| crystal | case | theory | remark | solution energy (taking up monoclinic TaON and giving off monoclinic HfO2) [eV per Ta] |
|---|---|---|---|---|
| free-standing (001) slab of polar orthorhombic (Pca21) HfO2 with 6 cation layers | polar axis c, 1×2 cell, with 2 × (OH⁻ added on the positive face and H⁺ added on the negative face), doped with 1 Ta for Hf and 1 N for O per 52 Å² cell, dopants in the outermost cation layer at the polarization's negative face | r2SCAN on r2SCAN+rVV10 geometries | not checked against measurements; includes a lasting rearrangement of the host | -0.729 |